| compound | symmetry | system | method | result |
|---|---|---|---|---|
| Mg3ZnTe4 | P-43m | - | BLYP | lowest optical phonon at the zone centre (negative if imaginary) 59.47 cm⁻¹ |
| Ge6SiC | R3m | +1% uniaxial strain parallel to [0001] | MS-B86bl | density of states within about 0.2 eV of the Fermi level 0.061 states/eV per atom |
| In2Al3As2Sb3 | R3m | ε_biax = -4.5% in the (0001) plane | optB86b-vdW | volume 28 Å³/atom |
| CsK2CeCl6 | R3 | - | PBE0 | largest spin moment on one atom 0.981 μB |